Ta3Co3Ge2Si (P-62m) by GGA-PBEsol => spin polarization near EF -4.03 %, max. atomic spin moment ms 0.310 μB
(110) MnFe2Ni3 surface (Pmmm), 8.1 Å thick film by GGA-PBEsol => spin polarization near EF -33.11 %, max. atomic spin moment ms 3.551 μB
Sr2RuFeO6 (Fm-3m) by GGA-PBE (remark: not the ground state) => spin polarization near EF 32.89 %, max. atomic spin moment ms 3.444 μB
PdNi3 (P4/mmm) by r²SCAN (remark: doubtful: the average over energy may be far from the value at the Fermi level itself, and can even change the other way) => spin polarization near EF -73.54 %
Ni (Fm-3m), (001) surface, 21.1 Å film by GGA-PBEsol => spin polarization near EF -81.73 %, max. atomic spin moment ms 0.723 μB
güggenite (MgCu2O3), (010)-oriented surface, 9.5 Å thick film by GGA-PBE (remark: doubtful) => spin polarization near EF -7.69 %
Cu (Fm-3m), Fe substituting for Cu, 1 in 27 by LDA => spin polarization near EF -32.02 %, total spin moment ms of the cell 3.074 μB, max. atomic spin moment ms 2.697 μB
FeB-type MnB (Pnma), (001) surface, 8.1 Å film by GGA-PBEsol => spin polarization near EF 32.48 %, max. atomic spin moment ms 2.161 μB
(111) Cu3Au-type Pt3Mn surface, 9.1 Å thick film by WC => spin polarization near EF 0.35 %, max. atomic spin moment ms 4.017 μB
(110) MnZn surface (Pm-3m), 6.2 Å thick film by GGA-PBEsol (remark: doubtful) => spin polarization near EF -54.42 %
(11-20) FeCo3 surface (P-6m2), 7.4 Å thick film by GGA-PBEsol (remark: doubtful) => spin polarization near EF -69.86 %
(110) Fe2CoAu surface (Pmmm), 4.3 Å thick film by LDA (remark: doubtful) => spin polarization near EF -70.12 %